At the DFT (r2SCAN) level, Fe substituting for Al (Fe(Al)) (next to 9 Al and 3 Mo) in MoAl5 in R-3c (3.33% Fe doping) shows a N(E) within ~0.4 eV of EF of 0.221 states/eV per atom, an electron spin polarization in an energy window around EF of -14.47 %, a net μ_spin per cell of 2.807 μ_B and a maximum spin magnetic moment on a single atom of 2.561 μ_B.
At the OFR2 level, Ca2Ni3AlSi4 in P-4m2 shows a N(E) within ~0.4 eV of EF of 0.427 states/eV per atom.
At the SOGGA level, neutral antisite vanadium on the Ta sublattice (next to 1 Hf, 3 Ta and 12 V) in HfTa3V8 in P3m1 (36-site supercell) shows a N(E) within ~0.4 eV of EF of 1.256 states/eV per atom.
According to HISS, BaAu3Si in I4mm has a N(E) within ~0.4 eV of EF of 0.329 states/eV per atom.
According to rMS-RPBEl, Nb6MnAl in Pm-3 has a N(E) within ~0.4 eV of EF of 0.720 states/eV per atom.
At the hybrid DFT (HSE06) level, a neutral missing Zr atom (v(Zr)) in ordered Zr0.8Ti0.2N in I4/m (30-site supercell) shows a N(E) within ~0.4 eV of EF of 0.205 states/eV per atom.
According to DFT (r2SCAN), a neutral missing Ti atom (v(Ti)) (next to 5 Se and 1 Te) in a sheet of Hf2Ti2Se7Te (36-site supercell) has a N(E) within ~0.4 eV of EF of 0.110 states/eV per atom.
At the hybrid DFT (HSE06) level, a neutral missing O atom (v(O)) (site 3 of 4) in Ba2Ti5O9 in P4/mmm (32-site supercell) shows a N(E) within ~0.4 eV of EF of 0.237 states/eV per atom.
At the rVV10 level, a neutral missing Br atom (v(Br)) (site 2 of 2) in CuMnBr6 in C2/m (24-site supercell) shows a N(E) within ~0.4 eV of EF of 0.521 states/eV per atom, an electron spin polarization in an energy window around EF of 27.28 %, a net μ_spin per cell of 8.854 μ_B and a maximum spin magnetic moment on a single atom of 3.455 μ_B.
According to DFT (r2SCAN), a neutral Mg-on-Ge antisite in BaMg4GeSi2 in P4/mmm (32-atom cell) has a N(E) within ~0.4 eV of EF of 0.213 states/eV per atom.
According to HSEsol, a neutral missing Co atom (v(Co)) in YCoIn5 in P4/mmm (28-site supercell) has a N(E) within ~0.4 eV of EF of 0.343 states/eV per atom.
At the DFT (LDA) level, a neutral native B interstitial (B(i)) in PuOsB4 in Cmmm (24-site supercell) (remark: not the ground state) shows a N(E) within ~0.4 eV of EF of 0.891 states/eV per atom, an electron spin polarization in an energy window around EF of 70.17 %, a net μ_spin per cell of 17.45 μ_B and a maximum spin magnetic moment on a single atom of 4.089 μ_B.